| Compound | Symmetry | Case | Functional | Density of states within about 0.2 eV of the Fermi level [states/eV per atom] | Spin polarisation near the Fermi level [%] | Largest spin moment on one atom [μB] | Energy relative to the unstrained cell [meV/atom] | Uniaxial stress, positive in tension [GPa] |
|---|---|---|---|---|---|---|---|---|
| Zr3MnO | Pm-3m | -3% uniaxial strain along [110] | r2SCAN+rVV10 | 0.702 | -29.89 | 4.061 | 7.687 | -4.752 |